First-principles data

[DFT-HSE06] ZnSe (zinc selenide) (#59), (010) slab, 18.4 Å film: surface energy γ = 0.19 J/m^2 [experiment: ZnSe (F-43m): surface energy = 0.6 J/m² ((110) face, fracture energy, fracture experiments)]
[DFT-HSE06] Ru-Pt-Ni-Al compound Ru2PtNiAl4 (#123), Cu substituting for Ni, 1 in 4 (remark: doubtful: it includes the strain energy of another functional's geometry): energy of substitution = 0.76 eV
[DFT (LDA)] HfSTe (#164), I substituting for Te, 1 in 8: density of states within about 0.4 eV of the Fermi energy = 0.340 states/eV per atom
[DFT-r2SCAN] Sc-Pd-Cu compound ScPdCu (#63), neutral Sc-on-Cu antisite defect, 36-atom cell: density of states within about 0.4 eV of the Fermi energy = 0.588 states/eV per atom
[DFT-PBEsol] Sc-Ta-V-Ru compound Sc2Ta5VRu8 (#139): magnetic moment per atom = 0.11 μ_B/atom
[r2SCAN+rVV10] Hf3TiN4 (hafnium titanium nitride) (#12), neutral Hf vacancy defect (site 3 of 4), 48-atom cell: density of states within about 0.4 eV of the Fermi energy = 0.308 states/eV per atom
[DFT-r2SCAN] Au3Sn2Sb2 (gold tin antimonide) (#12), Ag substituting for Au (7-fold site), 1 in 12: cell parameter a = 12.92 Å, b = 4.420 Å, c-axis length = 7.212 Å, avg. dopant–NN distance (7 neighbors) = 2.879 Å, relative change in mean atomic volume = 0.125 %
[WC] SrAuP (strontium gold phosphide) (#109): density of states within about 0.2 eV of the Fermi energy = 0.268 states/eV per atom